crystal  symmetry  theory  result
AgTaO3  C2/m  DFT (r2SCAN)  bulk elastic modulus 71 GPa
orthorhombic CaHfO$_3$(121) slab  Pnma, #62  r2SCAN+rVV10  surface energy 1.7 J m⁻²